Computed values

formula; case; functional; remark; migration barrier (along [0 0 1]) [eV]
GeO2 (germanium dioxide); diffusion of interstitial Ar, α-quartz, neutral charge state; HSE06; this method missed its lab check; 0.23